First-principles data

[r²SCAN+SOC] TaNb3Mo4 (Pmmm), Va(Nb)^{0} (site 1 of 2), 32-atom supercell, elemental reference states (remark: doubtful: it includes the strain energy of another functional's geometry): formation energy = 4.8 eV
[HSE06] Ti2Ir6B (P4/mmm), Fe(Ir) (13-fold site), 1 of 24 replaced (remark: doubtful: it includes the strain energy of another functional's geometry): substitution energy = 0.9 eV
[PET-OMat-S (machine-learned potential)] Hg2Zn3S5 (Imm2): formation energy = -0.5 eV per atom
[HSE03] Cu2CdGeS3Se (Cm), (010) surface, 7.8 Å film (remark: doubtful: it includes the strain energy of another functional's geometry): surface energy = 0.5 J/m²
[r2SCAN] Ti15RhAl8C8 (P3m1): density of states within about 0.4 eV of the Fermi level = 0.448 states/eV per atom
[r2SCAN] In2Ga2P3Sb (P1), neutral P vacancy (next to 2 Ga and 2 In), 32-atom cell, from the pure elements: formation energy = 2.2 eV
[r²SCANh] La2CoCrO6 (R-3): largest spin moment on one atom = 2.797 μB
[PBEsol] Ru5Rh (C2/m): density of states within about 0.4 eV of the Fermi level = 0.866 states/eV per atom
[PBEsol] Ba4BiP (P4/mmm), neutral Bi vacancy, 24-atom cell: density of states within about 0.4 eV of the Fermi level = 0.884 states/eV per atom
[r2SCAN] MgCu6Al (P-6m2), Zn substituting for Al, 1 in 6: substitution energy = 0.6 eV
[r²SCAN+SOC] CoSi (R-3m): density of states within about 0.4 eV of the Fermi level = 0.497 states/eV per atom, largest spin moment on one atom = 0.914 μB, largest orbital moment on one atom, in size = 0.017 μB
[PBEsol] LaB2C (R-3m), Va(La)^{0} (3-fold site), 48-atom supercell, elemental reference states: formation energy = 5.2 eV
[PET-OMat-S (machine-learned potential)] Ti3MoC4 (C2/m): bulk modulus = 273 GPa
[B3LYP] Sc6InN7 (R-3), Va(Sc)^{0}, calculated in a cell of 28 atoms (remark: doubtful: the moment doesn't fit the electron count, so bands are partly filled on this k-mesh): calculated widest gap near the Fermi level = 1.444 eV, calculated gap between filled and empty levels = 0.000 eV, net spin moment of the cell = 2 μB, largest spin moment on one atom = 0.419 μB
[r2SCAN] Ca2Zn3GaGe4 (P-4m2): density of states within about 0.4 eV of the Fermi level = 0.197 states/eV per atom
[MACE-MPA-0 (machine-learned potential)] Hg3ZnS2Se2 (Pmm2), Br(Se), 1 of 8 replaced: substitution energy = -0.3 eV